DFT results

Crystal  Symmetry  System  Method  Remark  Result
DyZnPO  R-3m  -  r²SCAN  -  Fröhlich polaron coupling constant for holes 0.940; hole polaron stabilization energy 47 meV; polaron mass for holes 0.54 m_0; average longitudinal optical (LO) phonon energy 48 meV
BiAl2S4  No. 126  -  r²SCAN  -  closest Al–S contact distance 2.26 Å; closest Bi–S contact distance 2.85 Å
tetragonal LaVO4  -  -  r²SCAN  -  main Raman peak position 375 cm⁻¹; percent area of the most intense Raman band 26; scattering efficiency of the strongest Raman-active phonon 290 ×10⁻⁹ per cm per sr; differential Raman cross section per unit volume summed over all lines 1100 ×10⁻⁹ per cm per sr; average high-frequency dielectric constant ε∞ 3.91
ZnCoAl4O8  No. 216  evaluated at temperature T = 600 K  r2SCAN+U  -  median mean free path of heat-carrying phonons 38 nm; median group speed of heat-conducting phonon modes 4.3 km s⁻¹; median lifetime of heat-carrying phonons 6.9 ps
MgZrSe3  No. 11  -  r2SCAN+rVV10  -  root-mean-square displacement of selenium atoms along a at 298 K 0.099 Å; rms vibrational amplitude of Se in the b direction at 298 K 0.095 Å; rms vibrational amplitude of selenium in the c direction at 298 K 0.102 Å
K2NiAs2  No. 63  -  r2SCAN + spin-orbit coupling  The undoped crystal's own electrons and holes change the coefficient by 10 μV/K or more up to 10¹⁸ per cm³ at 300 K, up to 10²⁰ at 600 K and up to 10²⁰ at 900 K, and the second set's often at heavier doping and lower temperature too. Those values, of which some even have their sign reversed, hang on the gap, and on giving electrons and holes the same relaxation time. r2SCAN usually makes a gap too narrow. HSE06 gives these bands a gap of 1.41 eV  Seebeck coefficient Sc of the undoped material at room temperature 310 μV K⁻¹; Seebeck coefficient Sc of the undoped material at 600 K 248 μV K⁻¹; Seebeck coefficient Sc of the undoped material at 900 K 213 μV K⁻¹
Rb2SiAs2  No. 72  -  r2SCAN + spin-orbit coupling  -  relaxation-time-normalized electrical conductivity of the undoped crystal at 900 K 0.0022 ×10¹⁸ per Ω m s
Sb5O6(PO4)  No. 19  -  r²SCAN  -  highest electromechanical coupling k² in the thickness-shear mode 1.5 %; maximum effective transverse piezoelectric coefficient e31,f 0.28 C/m²; energy harvesting figure of merit in the optimum orientation 0.34 GPa
Cu2Sc2Ge4O13  No. 11  evaluated at temperature T = 300 K  r²SCAN  -  50% quantile of the κL-weighted phonon frequency distribution 48 cm⁻¹; 90% quantile of the κL-weighted phonon frequency distribution 201 cm⁻¹
Sr2CdAs2  No. 36  evaluated at temperature T = 300 K  r2SCAN+rVV10  -  50% thermal conductivity accumulation frequency at 100 nm grain size 47 cm⁻¹; 90% thermal conductivity accumulation frequency at 100 nm grain size 123 cm⁻¹
SrYO(BO3)  No. 62  hole transport  HSE06 + spin-orbit coupling  -  Seebeck coefficient at room temperature and a carrier concentration of 1e+18 cm⁻³ 698 μV K⁻¹; Seebeck coefficient at room temperature and a carrier concentration of 1e+19 cm⁻³ 500 μV K⁻¹; Seebeck coefficient at room temperature and a carrier concentration of 1e+20 cm⁻³ 304 μV K⁻¹; Seebeck coefficient at room temperature and a carrier concentration of 1e+21 cm⁻³ 122 μV K⁻¹
Mg2MnMoO6  No. 1  -  r2SCAN+U and HSE06  -  maximum longitudinal piezoelectric stress coefficient 0.90 C/m²; piezoelectric coefficient d33 maximized over crystal orientation 4.2 pC/N; maximum piezoelectric strain constant in shear 7.2 pC/N; magnitude of the hydrostatic piezoelectric coefficient dh 1.7 pC/N; piezoelectric voltage constant g33 maximized over crystal orientation 24.7 mV m/N; largest squared electromechanical coupling coefficient for thickness vibration 1.6 %
Ba3In2O5F2  No. 139  electron carriers  HSE06 + spin-orbit coupling  -  maximum S²σ/τ at room temperature 3.1 ×10¹⁰ W/(m K² s); maximum S²σ/τ at 600 K 8.5 ×10¹⁰ W/(m K² s); maximum S²σ/τ at 900 K 14 ×10¹⁰ W/(m K² s)
SrBiCuS3  Cmcm  -  r²SCAN  has imaginary modes  most negative phonon frequency -30 cm⁻¹; highest phonon frequency ω_max 278 cm⁻¹; ωLO,max at Γ 278 cm⁻¹
ZnScRhO4  Imma  holes  r2SCAN + spin-orbit coupling  The undoped crystal's own electrons and holes change the coefficient by 10 μV/K or more up to 10¹⁸ per cm³ at 900 K, and the second set's often at heavier doping and lower temperature too. Those values hang on the gap, and on giving electrons and holes the same relaxation time. r2SCAN usually makes a gap too narrow. HSE06 gives these bands a gap of 2.66 eV  peak thermoelectric power factor per relaxation time at room temperature for a thermopower magnitude of 100 μV/K or more 8.4 ×10¹⁰ W/(m K² s)
Y6CoBr10  No. 2  -  r2SCAN+rVV10 and HSE06  -  static dielectric constant ε0 8
MgCdSi2P4  No. 82  -  HSE  -  optical permittivity ε_opt 8.22; refractive index (RI) 2.87; Δn 0.015; sub-bandgap reflectance 0.233; electronic part of the polarisability (αel) 28.4 Å³ per formula unit
Ba2Ca2BiSbO  No. 107  evaluated at temperature T = 300 K  r2SCAN+rVV10  -  50% thermal conductivity accumulation frequency at 100 nm grain size 51 cm⁻¹; 90% thermal conductivity accumulation frequency at 100 nm grain size 187 cm⁻¹
Mg2NiTa2O8  No. 15  -  r2SCAN+U  -  highest phonon frequency ω_max 867 cm⁻¹; ⟨ωph⟩ 385 cm⁻¹; θD (from mean phonon frequency) 739 K; width of the largest phonon bandgap 0 cm⁻¹; vibrational energy at 0 K 71.7 meV per atom; cv at 298 K 0.402 J g⁻¹ K⁻¹
CaZn2As2  No. 164  evaluated at temperature T = 300 K  r²SCAN  -  median mean free path of heat-carrying phonons 40 nm; median group speed of heat-conducting phonon modes 2.4 km s⁻¹; median lifetime of heat-carrying phonons 13 ps
Ga5As2PS3  No. 25  hole transport  r2SCAN + spin-orbit coupling  -  maximum S²σ/τ at room temperature 9.7 ×10¹⁰ W/(m K² s); maximum S²σ/τ at 600 K 22 ×10¹⁰ W/(m K² s); maximum S²σ/τ at 900 K 31 ×10¹⁰ W/(m K² s)
Sr3Ga3N5  No. 2  -  r²SCAN  -  root-mean-square displacement of nitrogen atoms along a at 298 K 0.083 Å; rms vibrational amplitude of N in the b direction at 298 K 0.089 Å; rms vibrational amplitude of nitrogen in the c direction at 298 K 0.085 Å
ZnNiScO4  No. 15  -  r2SCAN+U  -  average phonon frequency of the Zn atoms 179 cm⁻¹; average phonon frequency of the Ni atoms 282 cm⁻¹; average phonon frequency of the Sc atoms 286 cm⁻¹; average phonon frequency of the O atoms 447 cm⁻¹
SrScAsH2  No. 63  -  r²SCAN  -  average phonon frequency of the Sr atoms 120 cm⁻¹; average phonon frequency of the Sc atoms 212 cm⁻¹; average phonon frequency of the As atoms 151 cm⁻¹; average phonon frequency of the H atoms 900 cm⁻¹